At the DFT (LDA) level, the (110) surface of Nb4Mo (I4/m) (10.3 Å film) shows a mean density of states in a window of roughly ±0.2 eV centred on EF of 1.078 states/eV per atom.
According to DFT-PBEsol, the (110) surface of tetragonal CrFe2Al (P4/mmm) (7.8 Å film) (remark: doubtful) has a mean density of states in a window of roughly ±0.2 eV centred on EF of 1.027 states/eV per atom, a spin polarization ratio near the Fermi energy of -36.21 % and a maximum atom-resolved spin moment of 1.008 Bohr magnetons.